Computed values

clean TiO₂-terminated (001) surface of tetragonal SrTiO₃, etch step *TiF + HF(g) → *TiF-F + H (on 1 O) (HF splitting its H-F bond; once the site has reacted with 1 HF), in-plane supercell area: 1.21 nm2 by RPBE//r²SCAN+rVV10 (remark: not checked against measurements; a surface atom is also pulled from its site) -> reaction energy (from the separated reactants to the product) -0.87 eV
BF3 adsorbed on Mo(111) by rev-vdW-DF2 -> shortest bond from adsorbate F to surface Mo 2.31 Å, shortest bond from adsorbate B to surface Mo 2.31 Å, F-B bond length within the adsorbate 1.46 Å
fluorine-on-oxygen substitutional defect in InGaZnO₄ (amorphous, 270 K/ps cooling), n-type limit (E_F at the CBM), ½F₂ and ½O₂ reservoirs, O site with pre-defect bonds Ga–O 1.88 and 1.91 Å, Zn–O 2.09 Å, In–O 2.28 Å by r²SCAN (remark: a learned potential made the glass; not checked against measurements; one site in one model; may include the glass's own relaxation) -> formation energy (charge +1) -0.78 eV
Al(C₂H₅)₂F* dissociation into Al(C₂H₅)F* and C₂H₅* on the Al/Ir-terminated IrAl(110) surface by rev-vdW-DF2 (remark: this method puts whole depositions too far uphill) -> reaction energy (each species adsorbed separately) -0.28 eV
diamond-cubic germanium, divacancy (V2), at the measured lattice, charge -1, spin 1/2, about Cs symmetry, nucleus: Ge with 3 Ge at 2.48 to 2.50 Å, with the most spin, mean of 2 alike by HSE06 (remark: this charge is never the stable one; may be spin-contaminated; the isotropic part lacks core polarization) -> principal ⁷³Ge hyperfine value (smallest in size) -168 MHz, principal ⁷³Ge hyperfine value (middle in size) -169 MHz, principal ⁷³Ge hyperfine value (largest in size) -196 MHz
Si nitride Si-N bond cleavage by OH⁻ (Si(NHSiH₃)(OH)₂-NHSiH₃ cluster, aqueous phase), with 3 extra explicit water molecules and 1 M etchant, via an associative route by ωB97M-V/SMD//B3LYP-D4 (remark: this method missed its lab check; ωB97M-V's Si-N barriers are far below those from measured etch rates) -> Gibbs energy barrier at 25 °C (largest rise from the reactants or any minimum reached first) 63.8 kJ/mol, log10 of the Eyring rate per bond in s⁻¹ (25 °C, 1 mol/L of etchant) 1.6, log10 of the second-order Eyring rate constant per bond in L mol⁻¹ s⁻¹ (25 °C, dilute limit) 3.9
clean (0001) surface of ruthenium, surface Ru atom (bonded to 9 Ru, and to I and Hf of the adsorbate; 0.1 Å above the adsorbate-free surface's top heavy atom; one of 2 alike) beside intact adsorbed HfI4, adsorbate coverage of 0.99 per nm² by r²SCAN on r²SCAN+rVV10 geometries (remark: partly dissociated, with a bond stretched by over 18%) -> Bader charge of Ru (ground state) -0.16 e, Bader charge of Ru (with the core hole, counting its charge) -0.41 e
beta-silicon nitride, phosphorus at the nitrogen position, 6h site, CN = 3 (Si), d_avg = 1.74 Å by r²SCAN -> Bader charge of the P atom (defect charge +2) -0.86 e, Bader charge of the P atom (defect charge +1) -1.57 e, Bader charge of the P atom (defect charge 0) -2.07 e, Bader charge of the P atom (defect charge -2) -2.06 e
GaAs (F-43m) with 6.25% of the Ga atoms replaced by Si (1.4×10²¹ cm⁻³), periodic charge-neutral doping, pristine r2SCAN lattice constants, SOC not included by LAK on r²SCAN geometries (remark: the same calculation in HSE06 missed its lab check) -> rise of the absorption edge (undoped host with as many electrons in rigid bands) 0.758 eV, optical effective mass (undoped host with as many electrons in rigid bands) 0.249 m_e, unscreened plasma energy (undoped host with as many electrons in rigid bands) 2.76 eV
amorphous Al₂O₃ with 7.2×10¹⁴ OH/cm², reaction C3H9OSi* + H* → C3H10OSi at a full inhibitor layer of chlorotrimethylsilane (bound by SiMe3Cl + H* → SiC3H9* + HCl; 2.7 per nm²), 1.11 nm² periodic slab model by transition-state theory on ωB97M-V//r²SCAN+rVV10 (remark: r2SCAN+rVV10 missed its lab check on layers' densities and losses; one patch of a glass that a learned potential made; the slab has a lower form) -> Arrhenius activation energy of the forward reaction (250 °C) 0.48 eV, log10 of the rate constant of the forward reaction in s⁻¹ (250 °C) 8.2, log10 of the reverse rate constant in s⁻¹ (250 °C) 11.3, Arrhenius activation energy of desorption of the gaseous product (250 °C) 1.01 eV, log10 of the rate constant of desorption of the gaseous product in s⁻¹ (250 °C) 8.9
CaCu₂Ge₂ [I4/mmm], r2SCAN lattice parameters and atomic positions by r²SCAN -> ballistic conductance per area (across the (001) plane) 0.691 ×10¹⁵ S/m², ballistic conductance per area (across the (100) plane) 0.541 ×10¹⁵ S/m², ballistic conductance per area (across the (110) plane) 0.541 ×10¹⁵ S/m², ballistic conductance per area (across the (101) plane) 0.573 ×10¹⁵ S/m², ballistic conductance per area (across the (111) plane) 0.556 ×10¹⁵ S/m²
wurtzite AlN co-doped with Mg (8.33% of cation sites) and Zr (8.33% of cation sites), zero stress, one Al₄₀Mg₄Zr₄N₄₈ special quasirandom structure (SQS), single-domain by PBEsol (remark: not checked against measurements) -> piezoelectric constant e33 2.01 C/m², piezoelectric constant e31 -0.70 C/m², piezoelectric constant e15 -0.35 C/m², piezoelectric constant e31,f of a clamped film -1.54 C/m²